{"formula": "tetragonal MgAu2Al", "sg": "#123", "xc": "r2SCAN", "DOS(EF) [per eV per atom]": 0.25}
{"formula": "monoclinic Sr4GeBi", "sg": "#15", "xc": "r2SCAN", "DOS(EF) [per eV per atom]": 0.23}
{"formula": "tetragonal ordered Ba0.05Ca0.95", "sg": "#123", "xc": "r2SCAN", "DOS(EF) [per eV per atom]": 1.26}
{"formula": "monoclinic Pd5Pt2Au5", "sg": "#12", "xc": "r2SCAN", "DOS(EF) [per eV per atom]": 0.76}
{"formula": "triclinic Ba3Pt4Bi4", "sg": "#2", "xc": "r2SCAN+rVV10", "DOS(EF) [per eV per atom]": 0.51}
{"formula": "MgPtCuAu", "sg": "Pmmm", "xc": "r2SCAN", "DOS(EF) [per eV per atom]": 0.19}
{"formula": "cubic CoPd7", "sg": "#225", "xc": "r2SCAN", "DOS(EF) [per eV per atom]": 0.96}
{"formula": "orthorhombic BaC8", "sg": "#70", "xc": "r2SCAN", "DOS(EF) [per eV per atom]": 0.19}